HfZrBiSb (space group No. 164), (11-20)-oriented surface, slab thickness = 10.3 Å
functional: HSE06
WF: 3.94 eV